Simulation summary

rhombohedral CaO2Sr (R-3m, No. 166) by r²SCAN (remark: without LO-TO splitting) -> highest-frequency Γ mode without LO–TO splitting 457 cm^-1